First-principles data

formula	space group	theory	calculated band gap [eV]
Sb3As	R3m	DFT (LDA)	0.00